Q: What does r²SCAN give for intermetallic HfCuAl [Imma]?
A: The width of hyperbolic range is 0.00 eV and the mean interband ε2 from 800 to 2500 nm is 41.

Q: What does r²SCAN give for La2Pd5Al3 [Ibam]?
A: The width of hyperbolic range is 0.00 eV and the mean interband ε2 from 800 to 2500 nm is 43.

Q: What does r²SCAN give for intermetallic Ni₄RuGa₅ [P4/mmm]?
A: The width of hyperbolic range is 0.00 eV and the mean interband ε2 from 800 to 2500 nm is 28.

Task: estimate the r²SCAN result for intermetallic BaSr [Cmmm].
Answer: width of hyperbolic range 0.00 eV and mean interband ε2 from 800 to 2500 nm 22